Simulation summary

LAK ΔSCF on r2SCAN geometries run on amorphous InGaZnO4, O atom (neighbours Ga at 1.86 Å (which has 4 O), Zn at 1.91 Å (4 O), Zn at 2.10 Å (5 O), Ga at 2.29 Å (5 O); 2.37 Å from the defect) at an O vacancy (charge +2; the missing O was bonded to 2 In, 1 Ga and 1 Zn; nearest metals Ga at 2.2 Å, Zn at 2.4 Å, In at 2.4 Å, In at 3.0 Å and Zn at 3.4 Å) (remark: not checked against measurements; a learned potential made the glass; without the cell's charged background, about 0.2 eV higher per unit of positive charge) finished: EB(O 1s) − ⟨EB(O 1s, defect-free film)⟩ = 0.26 eV